First-principles data

formula; space group; system; method; result
Bi₆MoO₁₂; No. 148; temperature: 900, bands: hse06, carriers: electrons, doping: 19; AMSET without the carriers' screening of phonons (r²SCAN's bands fitted to HSE06's, with spin-orbit coupling); "Seebeck coefficient with 10¹⁹ electrons per cm³ at 900 K by AMSET -505 μV/K; peak power factor with electrons at 900 K by AMSET 3.3 μW/(cm K²); peak power factor with electrons at 900 K by AMSET along the best axis 4.3 μW/(cm K²); ratio of the best axis's peak power factor with electrons at 900 K by AMSET to the worst axis's at that doping 2.5; peak figure of merit with electrons at 900 K for an assumed lattice 0.26"
NaAgSb₂; No. 33; temperature: 900, carriers: electrons, doping: 19; AMSET, without screening, in r²SCAN with spin-orbit coupling; Seebeck coefficient with 10¹⁹ electrons per cm³ at 900 K by AMSET -493 μV/K
Ag₂AuGe₅P₆; No. 121; temperature: 900, bands: hse06, carriers: electrons, doping: 19; AMSET without the carriers' screening of phonons (r²SCAN's bands fitted to HSE06's, with spin-orbit coupling); "Seebeck coefficient with 10¹⁹ electrons per cm³ at 900 K by AMSET -371 μV/K; peak power factor with electrons at 900 K by AMSET along the best axis 69.7 μW/(cm K²); ratio of the best axis's peak power factor with electrons at 900 K by AMSET to the worst axis's at that doping 1.1"
Pd₃SnO₈; No. 14; temperature: 900, bands: hse06, carriers: electrons, doping: 19; AMSET without the carriers' screening of phonons (r²SCAN's bands fitted to HSE06's, with spin-orbit coupling); Seebeck coefficient with 10¹⁹ electrons per cm³ at 900 K by AMSET -435 μV/K